DFT results

According to r2SCAN, CrRuFeGa (F4̄3m, no. 216) has a volume of 12.7 Å³/atom. According to PBEsol, GdCoSn₂ (Cmmm, no. 65) (constrained to the GdCoGa₂ lattice) has a density of states within about 0.2 eV of the Fermi level of 0.487 states/eV per atom, a spin polarisation near the Fermi level of -3.38 % and a largest spin moment on one atom of 6.781 μB. According to PBEsol, Ti₃Si (Pm3̄n, no. 223) has a density of 4.728 g/cm³, a mean distance to the nearest neighbour of 2.543 Å, a lattice constant a of 4.941 Å and a mean distance from the Ti site to its 14 nearest neighbours of 2.871 Å. At the r²SCAN+rVV10 level, ScSiGeTaO₈ (I4̄m2, no. 119) (biaxially strained by +1.6% in the (001) plane) shows a hole mass (harmonic mean over directions) of 2.640 m_e. According to PBEsol, CaCuO₂ (Pmmn, no. 59) has a formation energy of -1.67 eV/atom. At the WC level, InAlS3 (R3c) (-1% biaxial strain in the (0001) plane) shows a volume of 19.0 Å³/atom. According to SevenNet-0 (machine-learned potential), RbReF₆ (Fm3̄m, no. 225) has a volume of 26.4 Å³/atom. At the MACE-MPA-0 (machine-learned potential) level, Co3Ru2Cu2 (C2/m) shows a bulk modulus of 189 GPa. According to PBEsol+D3(BJ), InBrI2 (P-1) (at 4 GPa) has a calculated smallest direct gap of 1.008 eV. According to M06-HF, Ba₄HgPb₂ (R3̄m, no. 166) has a calculated band gap of 4.39 eV. At the LDA level, K₂GeBr₆ (I4/m, no. 87) (constrained to the K₂GeCl₆ lattice) shows a calculated band gap of 0.51 eV. At the PBEsol level, TiNb2 (Cmcm) (+2% biaxial strain in the (100) plane, other dimensions held) shows a calculated band gap of 0.00 eV. When Pt (Fm-3m) is measured, a = 3.92 Å (cubic) and the density is 21.5 g/cm³ (cubic, 298 K). At the r2SCAN level, fcc Pt shows a lattice constant a of 3.944 Å, a density of 21.12 g/cm³, a mean distance to the nearest neighbour of 2.789 Å, a shortest distance from Pt to its first shell of neighbours of 2.789 Å and a longest distance from Pt to its first shell of neighbours of 2.789 Å. According to r2SCAN, ZrPt₆Cu (P4/mmm, no. 123) (at 16 GPa) has a change in volume of -5.580 %. In the lab, CO2 (Pa-3) shows a bulk modulus of 6.35 GPa (150 K, adiabatic). At the rVV10 level, CO₂ (P4₂/mnm, no. 136) shows a bulk modulus of 10 GPa. Experimentally, AgGaTe2 (I-42d) has a band gap of 1.31 eV (chalcopyrite, 300 K, direct). According to HSE06, AgGaTe₂ (I4̄2d, no. 122) has a calculated band gap of 1.19 eV. At the SevenNet-0+D3(BJ) (machine-learned potential) level, LiScSn₂O₆ (R3, no. 146) shows a shear modulus (Hill average) of 65.39 GPa, a Young's modulus (Hill average) of 168.9 GPa, an elastic constant C11 of 231.0 GPa, an elastic constant C12 of 102.9 GPa, an elastic constant C13 of 89.98 GPa and an elastic constant C33 of 194.6 GPa. According to r²SCAN+D3(BJ), BeZnSeTe (Pmm2) (-3% biaxial strain in the (010) plane) has a volume of 21.3 Å³/atom. According to mBEEF, CsFeSb (P4/nmm, no. 129) (at 2 GPa) has a calculated band gap of 0.00 eV. At the PET-OMat-S+D3(BJ) (machine-learned potential) level, Be2Zn3S3Te2 (R3m) (+1.8% shear strain between [0001] and [1-100]) shows an energy relative to the unstrained cell of 0.538 meV/atom and a shear stress of 0.465 GPa. According to HSE06, W3GaC2 (P63/mmc) (at 12 GPa) has a density of states within about 0.4 eV of the Fermi level of 0.462 states/eV per atom. At the DD-r²SCANH level, ordered GeSe₀.₇₅Te₀.₂₅ (Pm, no. 6) shows a calculated band gap of 0.98 eV. At the OFR2 level, Nb₂BiO₆ (C2/m, no. 12) (remark: doubtful: it includes the strain energy of another functional's geometry) shows a formation energy of -2.31 eV/atom. According to r2SCAN, CaCo₂Si₂ (I4/mmm, no. 139) has a volume of 14.8 Å³/atom.